DFT results

AlMoTiC (P-6m2)
functional: PET-OMAD-S (machine-learned potential)
remark: without LO-TO splitting
highest optical phonon frequency at Γ: 680 cm⁻¹

L12 InLa3 (Pm-3m), +1% biaxial strain in the (110) plane
functional: GGA-PBE
remark: without LO-TO splitting
highest optical phonon frequency at Γ: 101 cm⁻¹

ZnAu (Pm-3m), on the lattice of CuZn
functional: GGA-PBE
remark: without LO-TO splitting
highest optical phonon frequency at Γ: 230 cm⁻¹

AlFeLa2O6 (P4/mmm)
functional: CHGNet 0.3.0 (machine-learned potential)
remark: without LO-TO splitting
highest optical phonon frequency at Γ: 641 cm⁻¹

AlGaBN3 (P3m1)
functional: PET-OMAD-S (machine-learned potential)
remark: without LO-TO splitting
highest optical phonon frequency at Γ: 1090 cm⁻¹

HgCd3Se4 (P-43m)
functional: GGA-PBEsol
remark: without LO-TO splitting
highest optical phonon frequency at Γ: 184 cm⁻¹

YScN2 (P4/mmm)
functional: PET-OMat-S (machine-learned potential)
remark: without LO-TO splitting
highest optical phonon frequency at Γ: 507 cm⁻¹

Al2SeS (P-6m2), -1.6% biaxial strain in the (0001) plane
functional: PBE+D3(BJ)
remark: without LO-TO splitting
highest optical phonon frequency at Γ: 495 cm⁻¹